DFT results

According to DFT-PBEsol, the Ru-Al compound Ru2Al3 (space group I4/mmm, no. 139) (ε_[100] = +2%, uniaxial) has a density of states within about 0.2 eV of the Fermi level of 0.276 states/eV per atom, an energy relative to the unstrained cell of 4.302 meV/atom and a uniaxial stress, positive in tension of 5.107 GPa.
At the PET-OMAD-S (machine-learned potential) level, the Y-Zn-Ga compound YZnGa (space group P63mc, no. 186) shows a volume of 19.3 Å³/atom.
At the HSE12 level, Sr2CuS3 (space group Immm) (on the lattice of Ba2CuS3) shows a density of states within about 0.2 eV of the Fermi level of 0.093 states/eV per atom.
At the HSE03 level, WNbSi4 (tungsten niobium silicide) (space group P4/nmm, no. 129) shows a density of states within about 0.4 eV of the Fermi level of 0.197 states/eV per atom.
At the DFT-PBEsol level, BaSrSn2Te4 (barium strontium tin telluride) (space group P2/m, no. 10) shows a volume of 35.3 Å³/atom.
According to PET-OMat-S+D3(BJ) (machine-learned potential), CuCNSe (space group R3m, no. 160) has a formation energy of 0.29 eV/atom.
At the DFT (r2SCAN) level, ScGa2AlN4 (space group Cmmm) (+1% biaxial strain in the (010) plane) shows a lattice constant a of 6.089 Å, a lattice constant b of 8.401 Å, a lattice constant c of 3.052 Å, a density of 5.689 g/cm³, a mean distance to the nearest neighbour of 2.075 Å and a shortest distance from Ga to its first shell of neighbours of 2.102 Å.
At the DFT (LDA) level, B2 GaCo (ε_[001] = +1%, uniaxial) shows a lowest optical phonon at the zone centre (negative if imaginary) of 248.1 cm⁻¹.
According to optB88-vdW, NiCuSb2 (space group P-3m1) has a density of states within about 0.2 eV of the Fermi level of 0.381 states/eV per atom and a mean Fermi velocity of 7.378 10⁵ m/s.
According to AM05, D019 SnNi3 has a formation energy of -0.25 eV/atom. Experimentally, SnNi3 (P63/mmc) has a formation enthalpy of -24.6 kcal/mol, or -0.267 eV/atom (MgCd3 type, 298 K).
At the DFT (r2SCAN) level, Al2PSb (space group Pmc21, no. 26) (ε_[001] = -1.2%, uniaxial) shows a lattice constant a of 4.111 Å, a lattice constant b of 7.132 Å, a lattice constant c of 6.672 Å, a density of 3.509 g/cm³, a mean distance to the nearest neighbour of 2.450 Å and a shortest distance from P to its first shell of neighbours of 2.377 Å.
At the DFT (r2SCAN) level, InMg2SbO6 (space group R3, no. 146) shows a lattice constant a of 5.248 Å, a lattice constant c of 14.10 Å, a density of 5.647 g/cm³ and a mean distance to the nearest neighbour of 2.015 Å. In the lab, InMg2SbO6 (rhombohedral Mg3TeO6 type, R-3) shows a density of 5.43 g/cm³ (X-ray density).
According to DFT (r2SCAN), Rb3K3OTe2 (space group Fmm2) (remark: without LO-TO splitting) has a highest zone-center phonon of 325 cm-1.
According to hybrid DFT (HSE06), Al8P4As3Sb (space group P3m1) (-1.5% uniaxial strain along [11-20]) has a calculated smallest direct gap of 1.109 eV, an energy relative to the unstrained cell of 1.975 meV/atom and a uniaxial stress, positive in tension of -1.877 GPa.
According to DFT-PBEsol, KGaSe2 (space group C2/c) has a static dielectric constant of 8.7.
At the DFT (LDA) level, InGaZnO4 (indium gallium zinc oxide) (space group R3m, no. 160) (ε_[1-100] = -1.5%, uniaxial) shows an energy relative to the unstrained cell of 1.259 meV/atom and a uniaxial stress, positive in tension of -2.296 GPa.
According to DFT-PBEsol, GaAs2 (space group Pa-3) has a bulk modulus of 71 GPa.
At the GW (G0W0@r2SCAN) level, Sc2InGaN4 (scandium indium gallium nitride) (space group P3m1, no. 156) (ε_[0001] = +0.8%, uniaxial) shows a calculated smallest direct gap of 2.454 eV.
At the OFR2 level, PbZnSe2 (lead zinc selenide) (space group P63mc, no. 186) (remark: doubtful: it includes the strain energy of another functional's geometry) shows a formation energy of -0.52 eV/atom.
According to vdW-DF3-opt2, InMoO4F (space group C2/m) has a volume of 16.8 Å³/atom.
According to DFT-PBEsol, YbPdAg4 (space group F-43m) has a shear modulus (Hill average) of 38.89 GPa, a Young's modulus (Hill average) of 103.6 GPa, an elastic constant C11 of 144.5 GPa, an elastic constant C12 of 81.80 GPa, an elastic constant C44 of 44.94 GPa and a Poisson's ratio (Hill average) of 0.332.
According to DFT (r2SCAN), the Mg-Mn-Co compound MgMnCo2 (space group P4/mmm, no. 123) (-0.75% (001) biaxial strain) has a density of states within about 0.2 eV of the Fermi level of 0.800 states/eV per atom, a mean Fermi velocity of 2.500 10⁵ m/s, a spin polarisation near the Fermi level of -7.02 %, a largest spin moment on one atom of 2.567 μB, an energy relative to the unstrained cell of 0.955 meV/atom and a mean in-plane stress, positive in tension of -1.796 GPa.
According to DFT (r2SCAN), Al3AgAs2Te2 (space group P-4m2, no. 115) has an elastic Debye temperature of 264.4 K.
At the MACE-MPA-0 (machine-learned potential) level, GaInAs2O8 (space group P-1, no. 2) (lattice fixed to that of InGaSb2O8) shows a lowest optical phonon at the zone centre (negative if imaginary) of 66.22 cm⁻¹.
At the DFT (r2SCAN) level, Na2Pd3O4 (sodium palladium oxide) (space group Immm, no. 71) shows a lowest optical phonon at the zone centre (negative if imaginary) of 77.06 cm⁻¹.
At the PET-OMat-S (machine-learned potential) level, the Ti-Cr-Ru-Ir compound TiCrRu5Ir (space group Amm2, no. 38) (under an applied pressure of 16 GPa) shows a volume of 13.2 Å³/atom.
According to MS-B86bl, Rb2Sb2STe2Se (space group P1, no. 1) has a volume of 45.0 Å³/atom.
At the DFT (r2SCAN) level, Al2TaNbSe8 (aluminum tantalum niobium selenide) (space group Immm, no. 71) shows a formation energy of -0.76 eV/atom.
According to PET-OMat-S (machine-learned potential), KCuTe (space group P-6m2) has a formation energy of -0.58 eV/atom.
At the LDA (VWN) level, NbRuNiCu (space group Pmmm) shows a density of states within about 0.2 eV of the Fermi level of 0.288 states/eV per atom and a mean Fermi velocity of 3.601 10⁵ m/s.
At the PET-OMat-S+D3(BJ) (machine-learned potential) level, HfSn2S3Se3 (space group P3m1, no. 156) shows a volume of 23.8 Å³/atom.
According to DD-RSH-CAM, wurtzite-derived BeSiN2 (+1.6% (001) biaxial strain) has a calculated smallest direct gap of 7.841 eV.